First-principles data

According to HSE06 on r²SCAN geometries, a Zn atom (neighbours O at 1.83, 1.95 and 1.95 Å; nearest metal Zn at 2.76 Å; 3.89 Å from the defect) at an O vacancy (charge +2; the missing O was bonded to 2 Ga and 1 Zn; nearest metals Zn at 2.3 Å, Ga at 2.9 Å, Ga at 2.9 Å, Zn at 3.0 Å and Zn at 3.2 Å) in amorphous Ga-Zn oxide (Ga:Zn = 1:5) (remark: such values missed their lab check; a learned potential made the glass; includes a lasting rearrangement of the glass) has a zinc-67 quadrupolar coupling C_Q of 53.1 MHz and an electric-field-gradient (EFG) asymmetry η of 0.60.
According to HSE06 on r²SCAN geometries, a Zn atom (bonded to 4 O; 2.46 Å from the defect) at interstitial H (charge +1; as a hydroxyl; nearest metals Zn at 2.4 Å, Zn at 2.5 Å, Ga at 2.6 Å, Zn at 2.7 Å and Ga at 3.4 Å) in amorphous oxide of Ga and Zn in the atomic ratio 1:2 (remark: such values missed their lab check; a learned potential made the glass; includes a lasting rearrangement of the glass) has a zinc-67 quadrupolar coupling C_Q of 30.3 MHz.